DFT results

Within PET-OMat-S+D3(BJ) (machine-learned potential), Sc₂YN₃ (P3̄m1) is found to have a lowest optical-branch frequency at the BZ center (negative for an imaginary mode) of 152.1 cm-1.